O6Pb2SnTi (space group Amm2), [010]–[001] shear strain: +3.6%; TPSS (remark: doubtful: the cells may differ in a second way, such as a distortion that only some of them made, so their differences needn't come from the stated change); m_e*: 0.36 m0
ScCu3In2O6 (space group C2/m), -0.8% biaxial strain in the (001) plane; WC; m_e*: 0.58 m0
Cl6Rb3Sc (space group Fm-3m); SCAN (remark: doubtful); m_e*: 2.47 m0
InN3Sc2 (space group Immm); GLLB-SC; m_e*: 0.51 m0
AlGa2N3 (space group Cm); PBEsol; m_e*: 0.22 m0
Ge6Si5Sn (space group C2), (010) biaxial strain, ε_∥ = +2%, ε_⊥ = 0; GFN1-xTB (tight binding); m_e*: 0.40 m0
Pb2S6ScTa (space group C2/m), -0.5% [100] uniaxial strain; PBE (remark: doubtful); m_e*: 0.45 m0
CdO6Sc2Zn2 (space group R3m); r2SCAN; m_e*: 0.42 m0
VF2 (space group P42/mnm), -1% biaxial strain in the (001) plane; mBJ; m_e*: 1.79 m0
tetragonal PbTiO3 (space group P4mm); r2SCAN (remark: doubtful); m_e*: 0.83 m0
Ge3SSe3Sn (space group Pm), under 1 GPa; rev-vdW-DF2; m_e*: 0.21 m0
monoclinic tungsten trioxide (space group P21/c); r2SCAN (remark: doubtful); m_e*: 0.45 m0 [expt.: electron mass = 0.9 m_e (298 K, approximate value)]
zinc telluride (ZnTe), (001) biaxial strain, ε_∥ = +3.6%, ε_⊥ = 0; PBE; m_e*: 0.06 m0 [expt.: unstrained ZnTe (F-43m): electron mass = 0.12 m_e (average weighted mass)]
O6PbSr2Ti (space group Fm-3m); PBE; m_e*: 0.37 m0
GaAl2N3 (space group P3m1), +3% shear strain between [11-20] and [1-100]; r2SCAN; m_e*: 0.26 m0
F4H4InN (space group I4/mcm); PBE+D3(BJ); m_e*: 0.55 m0
Hf2NaO6Sc (space group I-42m), under 8 GPa; PBE (remark: doubtful); m_e*: 3.93 m0
ZnAl2O4 spinel (space group Fd-3m), -2.4% biaxial strain in the (001) plane; LDA; m_e*: 0.37 m0
Hf2SSe3 (space group P3m1), ε = +2.4% along [11-20], all other strain components zero; PBE+D3(BJ); m_e*: 0.46 m0
GaLiMg6O8 (space group P4/mmm), +1% [110] uniaxial strain; vdW-DF-cx; m_e*: 0.43 m0
tetragonal strontium stannate (space group I4/mcm), (100) biaxial strain, ε = +1.5%; r2SCAN; m_e*: 0.30 m0
NaLiTaVO6 (space group R3), +2.4% biaxial strain in the (11-20) plane, other dimensions held; PBE (remark: doubtful); m_e*: 1.88 m0
Sn3SO6, sheet; PBEsol; m_e*: 0.54 m0
Cd5Zn3S7Se (space group R3m); PBE; m_e*: 0.12 m0